Computed values

According to PBE+SOC, AsBInP (P3m1) (remark: doubtful: it includes the strain energy of another functional's geometry) has a ΔE$_{f}$ of 0.12 eV per atom.
At the DFT (PBE) level, Cd$_{2}$HfO$_{6}$Pb (I4/m) shows a ΔE$_{f}$ of -1.60 eV per atom.
According to MS2, Cs$_{2}$PbSe$_{3}$ (C2/m) has a ΔE$_{f}$ of -0.85 eV per atom.
According to DFT (PBE), BiNb$_{2}$S$_{4}$Sb (P-3m1) has a ΔE$_{f}$ of -0.83 eV per atom.
At the AM05 level, CaMgMo$_{2}$Se$_{8}$ (I-4) (remark: doubtful: it includes the strain energy of another functional's geometry) shows a ΔE$_{f}$ of -0.47 eV per atom.
According to rev-vdW-DF2, Ge$_{2}$SSe (R-3m) (remark: doubtful: it includes the strain energy of another functional's geometry) has a ΔE$_{f}$ of -0.34 eV per atom.
According to LAK, SnSi5Ge6 (Cm) (remark: doubtful: it includes the strain energy of another functional's geometry) has a ΔE$_{f}$ of 0.08 eV per atom.
At the LAK level, GeO$_{8}$Si$_{3}$ (P321) (P321 atomic arrangement with 12% mixed pairs) (remark: doubtful: it includes the strain energy of another functional's geometry) shows a ΔE$_{f}$ of -2.71 eV per atom.
According to SCAN, Hf$_{3}$O$_{8}$Zr (Amm2) (remark: doubtful: it includes the strain energy of another functional's geometry) has a ΔE$_{f}$ of -3.86 eV per atom.
According to r2SCAN+D4, Ag$_{2}$Mg$_{3}$P$_{2}$S (P4/mmm) (remark: doubtful: it includes the strain energy of another functional's geometry) has a ΔE$_{f}$ of -0.59 eV per atom.
At the DFT (PBEsol) level, Ag$_{5}$Au$_{3}$Sn$_{8}$ (Pm) shows a ΔE$_{f}$ of -0.10 eV per atom.
According to DFT (PBE), InNbS$_{2}$Se$_{2}$ (P3m1) (remark: doubtful: it includes the strain energy of another functional's geometry) has a ΔE$_{f}$ of -0.46 eV per atom.